First-principles data

With r2SCAN+rVV10, we obtain for an S atom (bonded to H and C, and to 2 Mo of the surface) of intact adsorbed HexSH on p(2×1)-O/Mo(110) (0.5 ML, threefold hollow) (coverage 0.89 per nm²) (remark: at best metastable, as a reacted form is lower) a bonded S–H distance of 1.35 angstrom, a bonded S–C distance of 1.84 angstrom, a length of the shortest bond from sulfur to surface molybdenum of 2.43 angstrom, a max. S-Mo bond length (adsorbate-substrate) of 2.51 angstrom and a height relative to the topmost heavy atom of the surface before adsorption of 1.0 angstrom. With r2SCAN+rVV10, we obtain for an S atom (in a molecule with no bond to the surface; bonded to H and C) of intact adsorbed PhSH on a-Al₂O₃ with OH coverage of 7.2 nm⁻² (coverage 0.90 per nm²) (remark: one small patch, and a learned potential made the glass; the surface is metastable, as it has a lower form) a bonded S–H distance of 1.34 angstrom, a bonded S–C distance of 1.78 angstrom and a height relative to the topmost heavy atom of the surface before adsorption of 0.5 angstrom.